DFT results

[LAK on r²SCAN geometries] amorphous Ga2O3, O atom (bonded to 3 Ga; 2.89 Å from the defect) at an O vacancy (charge +2; the missing O was bonded to 3 Ga; nearest metals Ga at 2.0 Å, Ga at 2.1 Å, Ga at 2.7 Å, Ga at 3.0 Å and Ga at 3.0 Å) (remark: such values missed their lab check; a learned potential made the glass; the sign means little, as η is near 1): ¹⁷O quadrupole coupling C_Q (eQV_zz/h) = -3.49 MHz